First-principles data

Within DD-PBE0 on HSE06 geometries, a vacancy of C next to interstitial H in 4H-SiC in P63mc (4H polytype, charge 0, spin 1/2, on the quasi-cubic site of C, about Cs symmetry, nucleus: Si with 4 C at 1.88 to 1.90 Å, 3.14 Å from the atom with the most spin) is found to have a N↑ − N↓ in the atom's Voronoi cell of 0.006 electrons.